Calculated properties

| compound | case | method | remark | segregation energy from a substitutional site in bulk Rh (negative if bound) [eV] |
|---|---|---|---|---|
| Mg at the Rh Σ3 (112)[1-10] symmetric tilt GB (fcc) | substitutional at the most compressed Rh site, one solute per 0.71 nm² | DFT (r2SCAN) | this method missed its lab check | 0.11 |